1. alpha-Al2O3, carbon at the oxygen position complexed with calcium at the aluminum position, lowest-energy configuration for each charge state: HSE06 (remark: not checked against measurements) lowest principal elastic dipole moment at charge +1 and E_F = E_v (positive sign: defect expands the lattice) 20.5 eV, median eigenvalue of P_ij for q = +1 and E_F = E_v (positive = lattice expansion) 25.5 eV, maximum principal elastic dipole, charge +1, E_F − E_VBM = 0 (positive for expansion) 41.8 eV
2. 4H-SiC, fluorine at the carbon position complexed with magnesium at the silicon position, lowest-energy configuration for each charge state: DD-r²SCAN (remark: not checked against measurements) lowest principal elastic dipole moment at charge +1 and E_F = E_v (positive sign: defect expands the lattice) 9.6 eV, median eigenvalue of P_ij for q = +1 and E_F = E_v (positive = lattice expansion) 12.7 eV, maximum principal elastic dipole, charge +1, E_F − E_VBM = 0 (positive for expansion) 17.0 eV